Calculated properties

We ran r²SCAN+U on Mo4O11 (space group Pc, monoclinic) and found that its ρ is 4.03 g/cc and its energy relative to competing phases is 4 meV per atom. When a neutral nitrogen-site vacancy (V_N) in WErN2 (space group Pnma, orthorhombic) is calculated with r²SCAN (remark: 4f moments left out), the change in net spin moment caused by a single vacancy is 0.00 μ_B. When Pt on Si's site in tetragonal SiS2 (space group I-42d) is calculated with the study of a defect (r²SCAN, against HSE06's band edges, with one trapped carrier's self-interaction removed), the mid-gap defect formation energy in the most favourable chemical-potential limit is 2.45 eV. We ran r²SCAN on magnesium dihydride (space group Pbca, orthorhombic) and found that its total magnetic moment per atom is 0.00 μB/atom. When AlGaN2 (space group Pna21, orthorhombic) is calculated with r²SCAN+rVV10, the average volume per atom is 10.8 Å3/atom. We ran r²SCAN on GaAg4Eu (space group Cmmm, orthorhombic) and found that its rigidity modulus is 28 GPa and its Young's modulus (Y) is 76 GPa. When Sr24Sb8PoB8O23 (space group Amm2, orthorhombic) is calculated with r²SCAN, the ρ is 4.39 g/cc, the energy relative to competing phases is 82 meV per atom and the crystal binding energy relative to isolated atoms is 5.27 eV/atom. We ran r²SCAN on Tl3Pt2 (10-11) (space group R-3c, rhombohedral) and found that its workfunction is 4.17 eV.